First-principles data

| crystal | space group | system | method | remark | M_tot per cell [Bohr magnetons] | maximum spin magnetic moment on a single atom [Bohr magnetons] |
|---|---|---|---|---|---|---|
| WMoS3Te | R3m | Bi substituting for Te, 1 in 4 | DFT (LDA) | doubtful: the moment doesn't fit the electron count, so bands are partly filled on this k-mesh | 0.580 | 0.082 |
| In2GaAl3Sb6 (indium gallium aluminum antimonide) | P-4m2 | neutral Al self-interstitial (Al_i), supercell of 24 atoms | r2SCAN+D3(BJ)-ATM | doubtful | 0.197 | 0.043 |
| ZnGaNO | Pmc21 | neutral Zn-on-Ga antisite, 32-atom cell | BEEF-vdW | - | 0.907 | 0.135 |
| Ba-Pt compound BaPt | P6_3/mmc | Al-for-Pt substitution (AlPt), 25% Al doping | WC | doubtful | 0.108 | 0.008 |